an initially uncovered monoclinic-phase HfO2 (-111) facet following adsorption of 1.5 HCl per square nanometre (1.31 nm² slab cell) was studied in r2SCAN+rVV10 (remark: from a provisional projection), where its initial mean ICOHP of intact O–Hf backbonds, surface O later bonded to 1 added H equals -7.00 eV and its ⟨ICOHP⟩ of intact O–Hf backbonds, after modification, surface O with 1 added H equals -4.30 eV.